Computed values

When ScGaAl2N4 in P2/m is calculated with DD-r2SCANH, the computed E_gap is 3.19 eV.
We ran HSE on Ta2O5 in Cmmm (+2.4% biaxial strain in the (010) plane) and found that its computed E_gap is 3.40 eV. Experimentally, unstrained Ta2O5 (phase not stated) has a band gap of 3.9 eV.
We ran optB86b-vdW on Mg2CdSe2Te in Cmc21 (-3% uniaxial strain along [100], other dimensions held) and found that its computed E_gap is 1.81 eV.
When CaPb2SnTe4 in P4/mmm (-2.4% biaxial strain in the (001) plane) is calculated with DFT-LDA, the computed E_gap is 0.26 eV.
When Cd8S3SeTe4 in P3m1 is calculated with BLYP (remark: doubtful: the gap is so narrow that the bands may be crossed or inverted), the computed E_gap is 0.05 eV.
We ran rev-vdW-DF2 on B6Sb5P in P31m (+4.5% shear strain between [11-20] and [0001]) and found that its computed E_gap is 0.72 eV.
When NaSbSSe in R3m is calculated with MS2, the computed E_gap is 0.80 eV.
When MgYScHfO6 in R3 (-1.2% biaxial strain in the (0001) plane) is calculated with DD-r2SCANH, the computed E_gap is 7.59 eV.
We ran RS-DDH+SOC on CsCl2 in I4/mmm and found that its computed E_gap is 4.61 eV.
When Sc2BrCl5 in P1 is calculated with HSE06+D3, the computed E_gap is 4.93 eV.
When TiRhAg2Al8 in P422 is calculated with HSE12s, the computed E_gap is 0.00 eV.
When Sb2Ga3BP6 in Pmm2 is calculated with vdW-DF2, the computed E_gap is 0.00 eV.
We ran DFT-LDA on Y2CN2O2 in P-3m1 and found that its computed E_gap is 3.70 eV.
We ran vdW-DF-cx on L12 Ni3Ge and found that its computed E_gap is 0.00 eV.
When TiAl2 in P6_222 (on the lattice of TiSi2) is calculated with HISS, the computed E_gap is 0.00 eV.
When Nb2BC in Amm2 is calculated with AM05+SOC, the computed E_gap is 0.00 eV.